First-principles data

With DFT-PBEsol, we obtain for AlZnBS4 [I-4, No. 82] an elastic constant C13 of 58.16 GPa, an elastic constant C33 of 91.46 GPa, an elastic constant C44 of 51.37 GPa, a Hill-averaged Poisson ratio of 0.283, a v_L (polycrystal) of 6.059 km/s and a polycrystalline transverse sound velocity of 3.334 km/s.
Calculations on PbCs2ClI3Br2 [Fmm2, No. 42] with DFT-r2SCAN yield a max. Γ phonon freq. (computed cell) of 226.2 cm-1.